At the LDA level, HfTaNiSi2 (I-4m2) shows a density of states within about 0.2 eV of the Fermi energy of 0.873 states/eV per atom. At the PBE+U level, V$_2$FeO$_3$F$_3$ (P2$_1$) shows a cell volume per atom of 11.7 Å3/atom. At the LDA level, fluorite-type CoSi$_2$ (Fm$\bar{3}$m) (remark: without LO-TO splitting) shows a highest optical phonon frequency at Γ of 349 1/cm. According to PBE, YAuO$_2$ (P6$_3$/mmc) (-1.5% biaxial strain in the (0001) plane) has a calculated direct band gap of 2.740 eV.